Crystal	Case	Method	Remark	Result
the gas-phase dissociative ionization e⁻ + IrF4 → IrF3⁺ + F + 2 e⁻	-	CCSD(T)//ωB97X-D3(BJ)	not checked against measurements; includes a large, rough spin-orbit shift; a ground state's spin is unsure	thermochemical threshold Eth(0 K) 14.63 eV
Zn(CH₃)₂ + SiCl₂ → Zn(SiCl₂CH₃)(CH₃) (insertion, gas phase)	-	ωB97M-V on a saddle from the learned potential OrbMol-v2	not checked against measurements; DFT didn't confirm this saddle	electronic energy change from the separated reactants to the transition structure on the singlet potential energy surface -14.7 kJ/mol
methylated amorphous SiO₂ with 2.8 × 10¹⁴ Si-CH₃/cm² and 1.4 × 10¹⁴ OH/cm² (SiOCH model)	reaction O-H* + AlEt3 → O-AlEt2* + C2H6 (AlEt3 = triethylaluminium), 1.45 nm² slab cell, gas phase at 10 Pa	transition-state theory on rev-vdW-DF2//r2SCAN+rVV10	this method missed its lab check on sticking probabilities; one patch of a glass that a learned potential made; the slab may have a lower form	log10 of the net turnover frequency in s⁻¹ at 150 °C, neglecting competing reactions 4.4; log10 of the net turnover frequency in s⁻¹ at 250 °C, neglecting competing reactions 4.2; log10 of the net turnover frequency in s⁻¹ at 350 °C, neglecting competing reactions 3.6; log10 of the net turnover frequency in s⁻¹ at 450 °C, neglecting competing reactions 2.9
reduced-density amorphous InGaZnO₄ (ρ = 4.75 g cm⁻³)	In atom (bonded to 5 O; 2.66 Å from the defect) at interstitial H (charge +1; as a hydroxyl; nearest metals In at 2.5 Å, In at 2.5 Å, Zn at 2.6 Å, In at 2.7 Å and In at 2.7 Å)	DFT (r2SCAN)	such values missed their lab check, which had only other elements; a learned potential made the glass	C_Q(¹¹⁵In) 344 MHz; quadrupolar asymmetry 0.51
surface-hydroxylated m-HfO₂(-111) (2.3 OH_t and 2.3 OH_br per nm²)	O atom (in C5H7O2; bonded to C, and to Hf of the surface; accepting an H bond from O; one of 2 alike) of reacted acetylacetone (enol) (split into C5H7O2 (on Hf) and H (on O)), at a coverage of 0.76/nm²	PBEsol ΔSCF on r2SCAN+rVV10 geometries	its lab check passed, but had no case like this; other products may be lower	oxygen 1s ionisation energy referred to the adsorbate-free surface's vacuum level after calibration against a single measured line 536.81 eV; ΔEB(O 1s) relative to the substrate line 1.46 eV
wurtzite AlN with 25% In on the cation sublattice, the In atoms filling neighboring basal planes in turn	mechanically free, Al₃₆In₁₂N₄₈ cell, lowest of the unconstrained pathways found for reversing the polarization of 48 formula units	DFT-LDA	not checked against measurements	ferroelectric switching barrier 96.6 meV per formula unit
reaction H2O* + O* → 2 OH* on Ni-terminated δ-Ni2Si(100) (axes b < a < c)	-	harmonic transition-state theory on optB88-vdW//rev-vdW-DF2	the same calculation in rev-vdW-DF2 missed its lab check on barriers	lg(kf/s⁻¹) at 200 °C, site-normalised, unit coverages 9.0; lg(kf/s⁻¹) at 300 °C, site-normalised, unit coverages 9.3; lg(kf/s⁻¹) at 400 °C, site-normalised, unit coverages 9.6; 300 °C reverse rate constant per site at unit coverages, log10(k/s⁻¹) 7.3
CoSi₂(111) without adsorbates, its outer trilayer consisting of one Co plane between two Si planes	N atom (bonded to N) of intact adsorbed N2, at a coverage of 0.91/nm²	r2SCAN on r2SCAN+rVV10 geometries	-	Bader effective charge of nitrogen in the ground state 0.29 e; q_Bader(N) with the core hole (hole charge included) -0.59 e; adsorbate Bader electron gain in the core-hole state (overstates charge transfer) 0.99
clean (111) surface of copper	reaction [C6H4N3]* + Hf(NMe2)4 → NMe2* + [C6H4N3]Hf(NMe2)3* (Hf(NMe2)4 = tetrakis(dimethylamido)hafnium) at a full inhibitor layer of benzotriazole (bound by benzotriazole → C6H4N3* + ½ H2; 4.7 per nm²), less one molecule per cell,, 1.48 nm² slab cell, gas phase at 10 Pa	transition-state theory on r2SCAN+rVV10	not checked against measurements; an unconfirmed saddle; with estimated vibrations	log₁₀ of the Arrhenius prefactor for the surface reaction starting from the adsorbed state, in s⁻¹, at 250 °C 9.9; log10 of the forward rate constant from the adsorbed state (s⁻¹) at 250 °C -11.8
CO⁺ + Ru(CO)₃ + 2e⁻ fragmentation channel of gas-phase Ru(CO)₄ under electron impact	-	PBE0-D3(BJ)//ωB97X-D3(BJ)	not checked against measurements	thermochemical threshold Eth(0 K) 15.80 eV
gas-phase reaction Ta(NtBu)H(NEtMe)2 → Ta(NtBu)(NEtMe) + HNEtMe	-	CCSD(T)//PBE0-D3(BJ)	not checked against measurements	ΔH(298 K) of reaction 321.8 kJ/mol
Re lattice-matched in-plane to an Mo(110) substrate	-	DFT (PBEsol)	the same calculation in r2SCAN+rVV10 missed its lab check on wetting	formation energy per atom of monolayer 1 relative to the unstrained bulk metal (negative = wetting) 0.22 eV; ΔEf (ML 2) per atom vs. unstrained bulk metal 0.21 eV; ΔEf (ML 3) per atom vs. unstrained bulk metal 0.22 eV; first-monolayer wetting energy per unit area relative to the bulk metal (negative = wetting) 0.51 J m-2; −E_ads per atom for the first monolayer, relative to free atoms (positive = bound) 8.57 eV; energy cost per atom of placing the first monolayer in the second layer, with the substrate's top layer above it 0.08 eV
outdiffusion of atomic hydrogen at the aluminum/nickel-terminated NiAl(110) surface	1.4 hydrogen atoms per square nanometer, reaching the best surface site from the best buried site no deeper than 2.15 Å	RPBE on rescaled rev-vdW-DF2 geometries	not checked against measurements	overall energy barrier without zero-point correction 0.34 eV
bare TiN(100)	reaction MoF6 → MoF5* + F* at a full inhibitor layer of pyridine (bound by pyridine → C5H4N* + ½ H2; 4.5 per nm²), less one molecule per cell,, 1.78 nm² cell, gas at 10 Pa	transition-state theory on r2SCAN+rVV10	not checked against measurements; from a constrained structure, not a true saddle; its electronic state is in doubt; the adsorbed precursor is ionized, so this holds only at about one per cell; the rate leaves out the wait in a deeper state, so may be far too fast; the top may be a constrained point on the way into the layer; with estimated vibrations	log10 of the forward rate per site in s⁻¹ at 400 °C, ignoring the reverse reaction 4.1
NiSi2	A step (close-packed, with a square microfacet) on the (111) surface, fluorite structure, unreconstructed, terrace ending in a whole Si-Ni-Si layer, one layer high, from the vicinal (113) surface with terraces 5.5 Å wide, second lowest-energy edge termination in PBEsol at midway chemical potentials, whose least coordinated atom is Si with 5 neighbours, with 1 more Si atom per period than the crystal and its terraces would have	LDA on rescaled PBEsol geometries	such dipoles came out smaller than the few measured ones	step dipole moment per repeat unit (positive when it reduces the work function) -0.113 D
zinc-blende indium phosphide	substitutional I impurity at the P site, q = +2, n_def = 1 × 10²⁰ cm⁻³, no scattering by free carriers	PBEsol (partly with r2SCAN force constants) + T-matrix and Boltzmann transport	the same calculation in r2SCAN missed its lab check on dopants that give free carriers; the defect's scattering is probably a little low	mean defect scattering rate of 0.5 THz phonons 0.15 ns⁻¹; mean defect scattering rate of 1 THz phonons 8.6 ns⁻¹; mean defect scattering rate of 1.5 THz phonons 93 ns⁻¹; mean defect scattering rate of 2 THz phonons 59 ns⁻¹; mean defect scattering rate of 3 THz phonons 210 ns⁻¹